Calculated properties

r2SCAN with HSE06's shift predicts that amorphous Ge23Sb21Se56 (remark: a learned potential made the glass; this method failed a lab check: Tauc gap, between like materials) has a calculated Tauc gap of 1.15 eV.
r2SCAN meta-GGA gives melt-quenched amorphous Al<sub>2</sub>O<sub>3</sub>-Ta<sub>2</sub>O<sub>5</sub>-TiO<sub>2</sub> (molar ratio 33.3:33.3:33.3) (remark: a learned potential made the glass) a static dielectric constant of 15.2.
r2SCAN+rVV10 predicts that amorphous Ge19Te43S38 (remark: a learned potential made the glass) has a density of 4.281 g/cm³, a Young's modulus of 19.3 GPa, a mean coordination of 2.46, a mean bond length of 2.458 Å and a formation energy of -0.0975 eV/atom.
r2SCAN meta-GGA gives melt-quenched amorphous Se<sub>35</sub>Te<sub>29</sub>Sb<sub>25</sub>Ge<sub>11</sub> (remark: a learned potential made the glass) a static dielectric constant of 24.3.
r2SCAN+rVV10 gives melt-quenched amorphous ZrO<sub>2</sub>-PbO-TiO<sub>2</sub> (molar ratio 50:40:10) (remark: a learned potential made the glass) a density of 6.690 g/cm³, a Young's modulus of 72.3 GPa, a mean coordination of the cations of 5.72, a mean bond length of 2.226 Å and a formation energy of -2.86 eV/atom.
r2SCAN with HSE06's shift gives melt-quenched amorphous Bi<sub>2</sub>O<sub>3</sub>-TiO<sub>2</sub>-PbO (molar ratio 25.8:47.8:26.4) (remark: a learned potential made the glass) a calculated Tauc gap of 3.52 eV and a refractive index at 633 nm of 2.384.
r2SCAN with HSE06's shift gives a-Si20B9.2Y9.2O49.2N12.3 (remark: a learned potential made the glass) a calculated Tauc gap of 5.42 eV and a refractive index at 633 nm of 1.733.
r2SCAN meta-GGA predicts that melt-quenched amorphous SiO<sub>2</sub>-K<sub>2</sub>O (molar ratio 85.1:14.9) (remark: a learned potential made the glass) has a static dielectric constant of 5.20.